First-principles data

Compound	Space group	Case	Method	Remark	Result	observed
Mg<sub>2</sub>Zn<sub>3</sub>SeS<sub>4</sub>	I-4m2, tetragonal	Li<sub>Zn</sub> defect, site 4e at 0 0 0.41	r2SCAN with HSE06 band edges	-	(1−/0) level relative to the valence band maximum 0.59 eV; (1−/0) level's depth below the conduction band minimum 2.94 eV	-
HfZrO<sub>4</sub>	Pc, monoclinic	H<sub>i</sub>–W<sub>Hf</sub>, an ordered alloy	HSE	-	(1−/0) level relative to the valence band maximum 4.13 eV; (1−/0) level's depth below the conduction band minimum 1.46 eV; (2−/1−) level relative to the valence band maximum 4.61 eV; (2−/1−) level's depth below the conduction band minimum 0.97 eV	-
Ga3AlN4	Cm	N on Al's site	HSE	-	(2−/1−) level relative to the valence band maximum 3.58 eV; (2−/1−) level's depth below the conduction band minimum 0.15 eV	-
MgBeSe2	I-42d	Se vacancy	DD-RSH-CAM	further charges may be stable	(1+/2+) level relative to the valence band maximum 2.38 eV; (1+/2+) level's depth below the conduction band minimum 1.90 eV; (0/1+) level relative to the valence band maximum 2.52 eV; (0/1+) level's depth below the conduction band minimum 1.76 eV; (2−/0) level relative to the valence band maximum 4.12 eV; (2−/0) level's depth below the conduction band minimum 0.15 eV	-
8H-ZnS	-	Fe<sub>Zn</sub> defect, site 2b at 1/3 2/3 0.12	HSE	-	(0/1+) level relative to the valence band maximum 0.60 eV; (0/1+) level's depth below the conduction band minimum 2.78 eV; (1−/0) level relative to the valence band maximum 3.25 eV; (1−/0) level's depth below the conduction band minimum 0.14 eV	ZnS (phase not stated): defect level above the valence band = 1.75 eV (for Fe, single donor (0/+)), defect level above the valence band = 2.01 eV (for Fe, donor (0/+), substitutional on cation site)
ZB InAs	-	S<sub>As</sub> defect	r2SCAN+rVV10 with HSE06 band edges	further charges may be stable	(0/1+) level relative to the valence band maximum 0.42 eV; (0/1+) level's depth below the conduction band minimum 0.00 eV	-
La<sub>2</sub>Ti<sub>2</sub>O<sub>7</sub>	P2<sub>1</sub>, monoclinic	La<sub>i</sub> defect	HSE	-	(2+/3+) level relative to the valence band maximum 3.69 eV; (2+/3+) level's depth below the conduction band minimum 0.87 eV	-
Cu<sub>2</sub>Al<sub>2</sub>TeSe<sub>3</sub>	C2, monoclinic	Si<sub>Al</sub> defect	r2SCAN with HSE06 band edges	-	(0/1+) level relative to the valence band maximum 1.57 eV; (0/1+) level's depth below the conduction band minimum 0.51 eV; (1−/0) level relative to the valence band maximum 1.65 eV; (1−/0) level's depth below the conduction band minimum 0.44 eV	-
Ga7Se10	R32	interstitial H	r2SCAN+rVV10 with HSE06 band edges	-	(1−/1+) level relative to the valence band maximum 1.87 eV; (1−/1+) level's depth below the conduction band minimum 0.69 eV	-
monoclinic ZrO<sub>2</sub>	-	Ru<sub>i</sub> defect	HSE	further charges may be stable	(3+/4+) level relative to the valence band maximum 1.10 eV; (3+/4+) level's depth below the conduction band minimum 4.16 eV; (2+/3+) level relative to the valence band maximum 1.78 eV; (2+/3+) level's depth below the conduction band minimum 3.47 eV; (1+/2+) level relative to the valence band maximum 2.88 eV; (1+/2+) level's depth below the conduction band minimum 2.38 eV	-
SrHg2O2Cl2	P21/c	F on O's site, site 4e at 0.33 0.08 1.0	HSE	-	(1−/1+) level relative to the valence band maximum 2.18 eV; (1−/1+) level's depth below the conduction band minimum 0.90 eV	-
RbCdCl<sub>3</sub>	Pnma, orthorhombic	Cd<sub>Rb</sub> defect	r2SCAN+rVV10 with HSE06 band edges	-	(0/1+) level relative to the valence band maximum 3.66 eV; (0/1+) level's depth below the conduction band minimum 1.46 eV; (1−/0) level relative to the valence band maximum 4.00 eV; (1−/0) level's depth below the conduction band minimum 1.12 eV	-
YPS	Pnma	interstitial H	DD-RSH-CAM	-	(0/1+) level relative to the valence band maximum 0.85 eV; (0/1+) level's depth below the conduction band minimum 0.01 eV	-
orthorhombic LaInO<sub>3</sub>	Pnma, orthorhombic	In<sub>La</sub> defect	HSE	-	(0/2+) level relative to the valence band maximum 0.48 eV; (0/2+) level's depth below the conduction band minimum 3.82 eV; (2−/0) level relative to the valence band maximum 3.51 eV; (2−/0) level's depth below the conduction band minimum 0.80 eV	-
anatase TiO<sub>2</sub>	I4<sub>1</sub>/amd, tetragonal	P<sub>i</sub> defect	DD-RSH-CAM	-	(4+/5+) level relative to the valence band maximum 3.78 eV; (4+/5+) level's depth below the conduction band minimum 0.87 eV	-
Cd<sub>4</sub>BeS<sub>5</sub>	I-4, tetragonal	S<sub>Cd</sub> defect	HSE	further charges may be stable	(2+/3+) level relative to the valence band maximum 0.03 eV; (2+/3+) level's depth below the conduction band minimum 2.56 eV; (1+/2+) level relative to the valence band maximum 0.09 eV; (1+/2+) level's depth below the conduction band minimum 2.50 eV; (0/1+) level relative to the valence band maximum 0.63 eV; (0/1+) level's depth below the conduction band minimum 1.96 eV	-
Si2N2O	Cmc21	Si vacancy	r²SCAN	the host may rearrange around v_Si(-2); v_Si can rearrange into a lower defect	(2−/0) level relative to the valence band maximum 1.94 eV	-
Sb<sub>2</sub>Se<sub>3</sub>	C2/m, monoclinic	Br<sub>Se</sub> defect, site 4i at 0.47 0 0.71	r2SCAN+rVV10 with HSE06 band edges	-	(0/1+) level relative to the valence band maximum 0.83 eV; (0/1+) level's depth below the conduction band minimum 0.00 eV	-
cubic CdTe	-	Y<sub>Cd</sub> defect	HSE	-	(0/1+) level relative to the valence band maximum 1.56 eV; (0/1+) level's depth below the conduction band minimum 0.01 eV	-
Mg2C3	C2/m	C vacancy, site 2a at 0 0 0	DD-RSH-CAM	further charges may be stable	(1+/2+) level relative to the valence band maximum 1.58 eV; (1+/2+) level's depth below the conduction band minimum 1.04 eV; (0/1+) level relative to the valence band maximum 1.61 eV; (0/1+) level's depth below the conduction band minimum 1.01 eV; (1−/0) level relative to the valence band maximum 2.02 eV; (1−/0) level's depth below the conduction band minimum 0.60 eV	-
h-BN	-	V<sub>B</sub>–Be<sub>B</sub>	HSE	Be_B–v_B can rearrange into a lower defect	(2−/1−) level relative to the valence band maximum 3.12 eV; (2−/1−) level's depth below the conduction band minimum 2.43 eV	-
alpha-quartz SiO2	P3221	C on Si's site next to interstitial Na	PBE0	C_Si–Na_i can rearrange into a lower defect	(1+/2+) level relative to the valence band maximum 0.49 eV; (0/1+) level relative to the valence band maximum 6.16 eV	-
rhombohedral YOF	R-3m, rhombohedral	H<sub>i</sub> defect	r2SCAN with HSE06 band edges	-	(1−/1+) level relative to the valence band maximum 3.88 eV; (1−/1+) level's depth below the conduction band minimum 2.76 eV	-
HgZnSe<sub>2</sub>	I-42d, tetragonal	Li<sub>Hg</sub> defect	HSE	-	(1−/0) level relative to the valence band maximum 0.02 eV; (1−/0) level's depth below the conduction band minimum 0.98 eV	-